First-principles data

A slab model of the (001) surface of Ga2La3Ge4 (about 8 Å thick (on the ordered crystal's own axes), with Zn for the outermost Ga) was studied in HSE06, where its average DOS within approximately ±0.2 eV of the Fermi level equals 0.294 states/eV per atom.
Ta3AsP2(11-20) [P-6m2] (6.6 Å film) was studied in r²SCAN+SOC, where its theoretical E_gap equals 0.00 eV.
Ga2PtHf2(001) [C2/m] (8.6 Å film) was studied in HISS+SOC, where its electron work function equals 4.04 eV.
A neutral Cd monovacancy in Cd2OsC6N6 [P-31m] (30-atom cell, from the pure elements) was studied in HSE06 (remark: doubtful: it includes the strain energy of another functional's geometry), where its defect formation enthalpy ΔH_f equals 5.68 eV.